Simulation summary

We ran ωB97M-V//r2SCAN+rVV10 on the reaction O-H* + Si2H6 → O-SiH2(SiH3)* + H2 on amorphous Al₂O₃ with 7.2 OH/nm² (supercell area of 1.11 nm²) (remark: r2SCAN+rVV10 missed its lab check on barriers; one patch of a glass that a learned potential made; the slab has a lower form) and found that its transition-state level, with the zero of energy at the separated reactants is 0.55 eV.